crystal; space group; case; method; remark; result; experiment
As2Se3; C2; -; r2SCAN+rVV10; -; "shear modulus 12 GPa; Young's modulus 29 GPa"; "As2Se3 (amorphous): shear modulus 8 GPa; As2Se3 (amorphous, glass): Young's modulus 18.3 GPa"
In3Ir5S12; C2/c, monoclinic; temperature: 300; r2SCAN+rVV10; -; lattice thermal conductivity along c at 300 K by the Boltzmann equation in r2SCAN 10.64 W/(m K); -
CdNiPtO4; P4122, tetragonal; temperature: 300, grain: 50, mass of: Pt, mass: 58.7; Boltzmann equation in r2SCAN+U, with Pt's mass set to 58.7; -; "mean width of the phonons, as a share of their frequency, at 300 K by the Boltzmann equation in r2SCAN+U, with one element's mass changed 1.07 %; share of the lattice thermal conductivity that is tunnelling between modes at 300 K by the Boltzmann equation in r2SCAN+U, with one element's mass changed 2.48 %; share of the heat-carrying phonons' scattering that is by four-phonon collisions at 300 K by the Boltzmann equation in r2SCAN+U, with one element's mass changed 3.9 %; free path beyond which half of the heat is carried at 300 K by the Boltzmann equation in r2SCAN+U, with one element's mass changed 145.2 nm"; -
K2PrSbS4; P-1; -; r2SCAN+rVV10; 4f moments left out; net magnetic moment 0.00 μB/atom; -